Simulation summary

## Ag-Au-Zn compound Ag3Au2Zn4 in C2/m, 197Au Mössbauer spectrum
DFT-r2SCAN results
gold quadrupole splitting Δ: -0.18 mm/s

## cesium gold vanadium sulfide Cs2AuVS4 in Fddd, 197Au Mössbauer spectrum
r2SCAN+rVV10 results
gold quadrupole splitting Δ: -1.46 mm/s
EFG tensor eigenvalue Vzz for Au: -13.8 ×10²¹ V/m²
asymmetry parameter η of the Au EFG tensor: 0.08

## Ni-Au-Bi compound NiAuBi2 in P-3m1, 197Au Mössbauer spectrum
DFT-r2SCAN results
gold quadrupole splitting Δ: -1.96 mm/s
EFG tensor eigenvalue Vzz for Au: -18.5 ×10²¹ V/m²
asymmetry parameter η of the Au EFG tensor: 0.00

## Ba-Au-Bi compound BaAuBi3 in Pmn21, 197Au Mössbauer spectrum
r2SCAN+rVV10 results
gold quadrupole splitting Δ: 0.93 mm/s
EFG tensor eigenvalue Vzz for Au: 7.94 ×10²¹ V/m²
asymmetry parameter η of the Au EFG tensor: 0.83

## barium copper iridium oxide Ba2Cu2IrO6 in C2/m, 193Ir Mössbauer spectrum
DFT-r2SCAN results
iridium quadrupole splitting Δ: -0.85 mm/s
EFG tensor eigenvalue Vzz for Ir: -5.25 ×10²¹ V/m²
asymmetry parameter η of the Ir EFG tensor: 0.58

## platinum gold indium telluride PtAuInTe3 in Cmcm, 197Au Mössbauer spectrum
r2SCAN+rVV10 results
gold quadrupole splitting Δ: -1.58 mm/s
EFG tensor eigenvalue Vzz for Au: -14.8 ×10²¹ V/m²
asymmetry parameter η of the Au EFG tensor: 0.12

## IrLa4TeS2 in P2/m, 193Ir Mössbauer spectrum
r2SCAN+rVV10 results
iridium quadrupole splitting Δ: -6.97 mm/s
EFG tensor eigenvalue Vzz for Ir: -44.9 ×10²¹ V/m²
asymmetry parameter η of the Ir EFG tensor: 0.19

## lanthanum rhodium gold carbide La2RhAuC in P4/mmm, 197Au Mössbauer spectrum
DFT-r2SCAN results
gold quadrupole splitting Δ: -0.62 mm/s
EFG tensor eigenvalue Vzz for Au: -5.88 ×10²¹ V/m²
asymmetry parameter η of the Au EFG tensor: 0.00

## copper gold telluride CuAuTe4 in P2/c, 197Au Mössbauer spectrum
r2SCAN+rVV10 results
gold quadrupole splitting Δ: 2.27 mm/s
EFG tensor eigenvalue Vzz for Au: 21.1 ×10²¹ V/m²
asymmetry parameter η of the Au EFG tensor: 0.28

## Ca-Au-Sn compound Ca8Au2Sn in C2/m, 197Au Mössbauer spectrum
DFT-r2SCAN results
gold quadrupole splitting Δ: 0.89 mm/s
EFG tensor eigenvalue Vzz for Au: 7.94 ×10²¹ V/m²
asymmetry parameter η of the Au EFG tensor: 0.58

## Y-Au-Zn compound Y3AuZn2 in P4/mmm, 197Au Mössbauer spectrum
DFT-r2SCAN results
gold quadrupole splitting Δ: -0.93 mm/s
EFG tensor eigenvalue Vzz for Au: -8.74 ×10²¹ V/m²
asymmetry parameter η of the Au EFG tensor: 0.00

## Ni-Ir-Pt compound Ni14IrPt in Amm2, 193Ir Mössbauer spectrum
DFT-r2SCAN results
iridium quadrupole splitting Δ: -0.81 mm/s
EFG tensor eigenvalue Vzz for Ir: -4.75 ×10²¹ V/m²
asymmetry parameter η of the Ir EFG tensor: 0.80

## Nb-Ni-Ir compound NbNiIr2 in P4/mmm, 193Ir Mössbauer spectrum
DFT-r2SCAN results
iridium quadrupole splitting Δ: 2.12 mm/s
EFG tensor eigenvalue Vzz for Ir: 13.7 ×10²¹ V/m²
asymmetry parameter η of the Ir EFG tensor: 0.17

## Rh-Ir-Cu compound RhIr2Cu in C2/m, 193Ir Mössbauer spectrum
DFT-r2SCAN results
iridium quadrupole splitting Δ: 0.95 mm/s
EFG tensor eigenvalue Vzz for Ir: 6.14 ×10²¹ V/m²
asymmetry parameter η of the Ir EFG tensor: 0.14

## scandium iridium germanide Sc2IrGe in P21/m, 193Ir Mössbauer spectrum
DFT-r2SCAN results
iridium quadrupole splitting Δ: 5.44 mm/s
EFG tensor eigenvalue Vzz for Ir: 34.8 ×10²¹ V/m²
asymmetry parameter η of the Ir EFG tensor: 0.29

## barium gold phosphide BaAu2P in I-4m2, 197Au Mössbauer spectrum
r2SCAN+rVV10 results
gold quadrupole splitting Δ: 5.20 mm/s
EFG tensor eigenvalue Vzz for Au: 45.8 ×10²¹ V/m²
asymmetry parameter η of the Au EFG tensor: 0.66

## silver iridium sulfide AgIrS2 in P2/c, 193Ir Mössbauer spectrum
DFT-r2SCAN results
iridium quadrupole splitting Δ: 2.07 mm/s
EFG tensor eigenvalue Vzz for Ir: 13.4 ×10²¹ V/m²
asymmetry parameter η of the Ir EFG tensor: 0.16

## Ba-Rh-Pd-Au compound Ba6RhPd2Au in R3, 197Au Mössbauer spectrum
DFT-r2SCAN results
gold quadrupole splitting Δ: -0.83 mm/s
EFG tensor eigenvalue Vzz for Au: -7.80 ×10²¹ V/m²
asymmetry parameter η of the Au EFG tensor: 0.00

## Sr-Au-Al compound Sr2Au2Al in C2/c, 197Au Mössbauer spectrum
DFT-r2SCAN results
gold quadrupole splitting Δ: 2.78 mm/s
EFG tensor eigenvalue Vzz for Au: 26.0 ×10²¹ V/m²
asymmetry parameter η of the Au EFG tensor: 0.19

## C5H5AuClOP in Fdd2, 197Au Mössbauer spectrum
r2SCAN+rVV10 results
gold quadrupole splitting Δ: -5.37 mm/s
EFG tensor eigenvalue Vzz for Au: -50.5 ×10²¹ V/m²
asymmetry parameter η of the Au EFG tensor: 0.10

## potassium gold bromide KAuBr2 in R-3m, 197Au Mössbauer spectrum
r2SCAN+rVV10 results
gold quadrupole splitting Δ: -3.83 mm/s
EFG tensor eigenvalue Vzz for Au: -36.1 ×10²¹ V/m²
asymmetry parameter η of the Au EFG tensor: 0.00

## lanthanum yttrium gold silicide LaYAuSi3 in Fmmm, 197Au Mössbauer spectrum
DFT-r2SCAN results
gold quadrupole splitting Δ: 0.95 mm/s
EFG tensor eigenvalue Vzz for Au: 8.57 ×10²¹ V/m²
asymmetry parameter η of the Au EFG tensor: 0.55

## copper gold fluoride Cu2AuF6 in C2/c, 197Au Mössbauer spectrum
DFT-r2SCAN results
gold quadrupole splitting Δ: 0.25 mm/s
EFG tensor eigenvalue Vzz for Au: 2.21 ×10²¹ V/m²
asymmetry parameter η of the Au EFG tensor: 0.68

## Au-Ti-In compound Au2TiIn in Fm-3m, 197Au Mössbauer spectrum
DFT-r2SCAN results
gold quadrupole splitting Δ: -0.09 mm/s
EFG tensor eigenvalue Vzz for Au: -0.81 ×10²¹ V/m²
asymmetry parameter η of the Au EFG tensor: 0.00

## Au2Zn2Sb in I4/mmm, 197Au Mössbauer spectrum
DFT-r2SCAN results
gold quadrupole splitting Δ: -2.13 mm/s
EFG tensor eigenvalue Vzz for Au: -20.1 ×10²¹ V/m²
asymmetry parameter η of the Au EFG tensor: 0.00

## Ba-Ir-In compound Ba2Ir2In in C2/c, 193Ir Mössbauer spectrum
DFT-r2SCAN results
iridium quadrupole splitting Δ: -1.73 mm/s
EFG tensor eigenvalue Vzz for Ir: -10.5 ×10²¹ V/m²
asymmetry parameter η of the Ir EFG tensor: 0.65

## Y-Pd-Au-Sn compound Y2Pd3AuSn4 in P-4m2, 197Au Mössbauer spectrum
DFT-r2SCAN results
gold quadrupole splitting Δ: -0.42 mm/s
EFG tensor eigenvalue Vzz for Au: -3.94 ×10²¹ V/m²
asymmetry parameter η of the Au EFG tensor: 0.00

## La-Cu-Au compound La2CuAu in Pmn21, 197Au Mössbauer spectrum
DFT-r2SCAN results
gold quadrupole splitting Δ: -2.51 mm/s
EFG tensor eigenvalue Vzz for Au: -23.1 ×10²¹ V/m²
asymmetry parameter η of the Au EFG tensor: 0.38

## platinum gold telluride Pt2AuTe3 in P-3m1, 197Au Mössbauer spectrum
DFT-r2SCAN results
gold quadrupole splitting Δ: -0.43 mm/s
EFG tensor eigenvalue Vzz for Au: -4.01 ×10²¹ V/m²
asymmetry parameter η of the Au EFG tensor: 0.00

## PtAg3Au4 in I4/mmm, 197Au Mössbauer spectrum
DFT-r2SCAN results
gold quadrupole splitting Δ: -0.64 mm/s
EFG tensor eigenvalue Vzz for Au: -5.90 ×10²¹ V/m²
asymmetry parameter η of the Au EFG tensor: 0.33

## KNiAu3(CN)6 in P312, 197Au Mössbauer spectrum
DFT-r2SCAN results
gold quadrupole splitting Δ: -9.06 mm/s
EFG tensor eigenvalue Vzz for Au: -85.4 ×10²¹ V/m²
asymmetry parameter η of the Au EFG tensor: 0.06

## Sr-Au-Zn compound SrAu3Zn2 in P6/mmm, 197Au Mössbauer spectrum
DFT-r2SCAN results
gold quadrupole splitting Δ: 1.55 mm/s
EFG tensor eigenvalue Vzz for Au: 13.6 ×10²¹ V/m²
asymmetry parameter η of the Au EFG tensor: 0.69